1. Pb3Cd2S3Te2 (R3m), +3% uniaxial strain along [1-100], other dimensions held: WC computed lowest direct bandgap 0.968 eV